r2SCAN meta-GGA predicts that the (310) surface of cubic Ni2FeO4 (No. 227) has a surface energy γ of 1.4 J m⁻².